First-principles data

[PBEsol+DMFT] nickel titanium trioxide (R32) (remark: not the ground state): largest long-lived d-shell local moment in the paramagnetic state = 1.850 μB, maximum instantaneous local moment of a d shell = 1.896 μB
[PBEsol+DMFT] MgMnSi (P4/nmm), +2.4% uniaxial strain along [001]: largest long-lived d-shell local moment in the paramagnetic state = 1.801 μB, maximum instantaneous local moment of a d shell = 2.511 μB